Computed values

AgIn2 intermetallic in R3m
functional: PBE
ρ: 7.943 g cm⁻³
mean distance to the closest neighbouring atom: 2.960 angstrom
cell parameter a: 3.415 angstrom
length of lattice vector c: 20.95 angstrom
average Ag-site bond length (6 nearest neighbors): 2.961 angstrom

Ni2Pd intermetallic in P-3m1
functional: PBE
remark: doubtful
E_form: 0.1 eV per atom

Cr2Li3SbO6 in C2/m
functional: r2SCAN
net magnetic moment μ: 0.0 μ_B/atom

AgLiH2O2 in Pma2
functional: PBEsol
ρ: 4.470 g cm⁻³
mean distance to the closest neighbouring atom: 1.332 angstrom
cell parameter a: 5.690 angstrom
b-axis lattice constant: 6.687 angstrom
length of lattice vector c: 2.906 angstrom
average Li-site bond length (10 nearest neighbors): 2.226 angstrom

B2AlAsSb2 in P3m1
functional: r2SCAN
average volume per atom: 20 A^3/atom

zirconium chromium nitride ZrCr4N5 in I4/mmm
functional: LDA
N(E) within ~0.2 eV of E_F: 0.840 states/eV per atom
DOS spin polarization near E_F: 26.95 %
maximum site-projected spin moment: 1.892 Bohr magnetons

ordered ZrSe0.5Te1.5 in P3m1
functional: rev-vdW-DF2
average volume per atom: 29 A^3/atom

TaNbO5 in Pmc21, +3% biaxial strain in the (010) plane, other dimensions held
functional: PBE
ΔE vs. the undeformed cell: 4.207 meV per atom
avg. in-plane stress (+ = tension): 1.353 GPa